a free-standing (112) film of 8 cation layers cut from tetragonal (P42/nmc) HfO2, indexed on a 3.6 × 3.6 × 5.2 Å cell, at +3% biaxial strain, bare by r²SCAN+rVV10 (remark: not checked against measurements; it may have no barrier to the lower form; only metastable; the k-mesh can miss a band edge) -> ionisation energy (mean of both faces) 5.96 eV, electron affinity (mean of both faces) 1.73 eV, calculated band gap (counting any surface states) 4.22 eV
TiO₂ (#136), rutile type, shear system (010)[001], other stress components held at zero by r2SCAN (remark: past the first instability in r2SCAN) -> true shear stress (at 24.5% shear strain) 26.3 GPa, true shear stress (at 28% shear strain) 28.2 GPa, true shear stress (at 31.5% shear strain) 29.4 GPa, true shear stress (at 33.4% shear strain) 29.5 GPa, true shear stress (at 35% shear strain) 29.3 GPa, true shear stress (at 36.8% shear strain) 28.9 GPa